According to r2SCAN+rVV10, the reaction Zn(C2H5)2(g) + H* → ZnC2H5* + C2H6(g) (exchange with a surface group; the molecule's C atom bonds to the surface group's H atom, and the rest of the molecule stays on the surface) at a surface Ga atom on H-covered GaN(0001) surface (H-covered to 0.75 monolayer, 1.05 nm² periodic surface cell) has a zero-point correction to the adsorption energy before reaction of 0.02 eV and a zero-point correction to the reaction energy (from the separated reactants to the separated products) of 0.10 eV. At the r2SCAN+rVV10 level, the ligand transfer F* + HCOOH → HCOO* + HF, which hands HCOO to a top Zr atom (originally bonded to 6 F) on β-ZrF4(100) surface (1.54 nm^2 surface supercell) shows a zero-point correction to the adsorption energy before reaction of 0.08 eV. According to r2SCAN+rVV10, the reaction Al-O-H* + Zr(NMe2)4 → Al-O-Zr(NMe2)3* + HNMe2 (next cycle's ligand exchange; following O-H* + AlMe3 → O-AlMe2* + CH4 and then O-AlMe2* + H2O → O-AlMe(OH)* + CH4 and then O-AlMe(OH)* + H2O → O-Al(OH)2* + CH4; the grafted Al is bonded to one O and one OH of the surface) on α-cristobalite SiO2(101) at a hydroxyl coverage of 4.9 nm⁻² (one OH per silanol Si) (slab area 1.63 nm² per cell) (remark: includes a rearrangement of the surface; the starting surface has a lower form) has a zero-point correction to the adsorption energy before reaction of 0.07 eV. At the r2SCAN+rVV10 level, the ligand transfer F* + AlH(CH3)2 → H* + AlF(CH3)2, which hands H to a top Al atom (originally bonded to 5 F) on α-AlF3(01-12) at the pentacoordinated surface site (1.92 nm^2 surface supercell) shows a zero-point correction to the adsorption energy before reaction of 0.07 eV and a zero-point correction to the reaction energy (from the separated reactants to the separated products) of 0.02 eV. At the r2SCAN+rVV10 level, the reaction CCl4(g) → CCl3* + Cl* (dissociative adsorption; CCl3 goes to the As atom and Cl to the Ga atom) at a threefold atom at the trench's edge and the dimer atom that it bears (bare Ga and bare As) on clean GaAs(001)-β2(2×4) (periodic surface cell, 2.55 nm²) (remark: a carrier lies partly on the slab's underside) shows a zero-point correction to the adsorption energy before reaction of 0.01 eV and a zero-point correction to the reaction energy (from the separated reactants to the product) of 0.02 eV. At the r2SCAN+rVV10 level, the etch step *Ga + *AsH2 + HF(g) → *Ga-F + AsH3(g) (HF turning AsH2 into AsH3, with its F going to Ga; once the site has reacted with 2 HF) on pristine In0.5Ga0.5As(110) (supercell cross-section 1.46 nm²) (remark: the alloy is an ordered stand-in) shows a zero-point correction to the adsorption energy before reaction of 0.08 eV and a zero-point correction to the reaction energy (from the separated reactants to the separated products) of -0.05 eV. According to r2SCAN+rVV10, the etch step (*Ge)2(*GeH)SiH + H2O2(g) → (*Ge)(*GeH)SiH(OH) + *Ge(OH) (H2O2 breaking the Si-Ge back bond) on (100)-oriented Si0.5Ge0.5 with a 2×1 surface whose dimer atoms each carry one H (fourfold-coordinated Si, initially 1.49 Å from H and 2.38/2.39/2.45 Å from its Ge neighbors, 2.39 Å bond dissociates, 1.22 nm² simulation cell) (remark: one random arrangement of the alloy) has a zero-point correction to the adsorption energy before reaction of 0.03 eV and a zero-point correction to the reaction energy (from the separated reactants to the product) of 0.06 eV.